An O atom (neighbours Ga at 1.85 Å (which has 4 O), Ga at 1.90 Å (4 O), Ga at 1.98 Å (5 O)) in amorphous phase of InGaZnO4 (270 K/ps quench) (pristine structure from quench run 6, 1 eV line broadening, absolute energy scale set by the measured peak of ZnO) was studied in r2SCAN with half a core hole (remark: such values missed their lab check; a learned potential made the glass), where its O K-edge absorption threshold (taken at a cross-section of 0.25 Mb) equals 532.88 eV, its O K-edge absorption centroid position in the 528–548 eV window equals 539.16 eV, its energy position of peak 1 of 4 in the O K-edge X-ray absorption near-edge structure equals 534.8 eV, its E_peak (O K-edge XAS, 2nd of 4 peaks) equals 536.7 eV, its O K-edge absorption peak energy (3rd of 4 peaks) equals 539.4 eV and its position of the 4th of 4 absorption peaks at the O K edge equals 545.7 eV. An O atom (neighbours Ga at 1.82 Å (which has 4 O), Zn at 1.87 Å (4 O), Zn at 1.93 Å (4 O)) in amorphous gallium zinc oxide with an atomic Ga:Zn ratio of 2:1 (pristine structure from quench run 7, 1 eV line broadening, absolute energy scale set by the measured peak of ZnO) was studied in r2SCAN with a full core hole (remark: such values missed their lab check; a learned potential made the glass), where its O K-edge absorption threshold (taken at a cross-section of 0.25 Mb) equals 532.26 eV, its O K-edge absorption centroid position in the 528–548 eV window equals 538.87 eV, its energy position of peak 1 of 2 in the O K-edge X-ray absorption near-edge structure equals 535.1 eV and its E_peak (O K-edge XAS, 2nd of 2 peaks) equals 538.2 eV.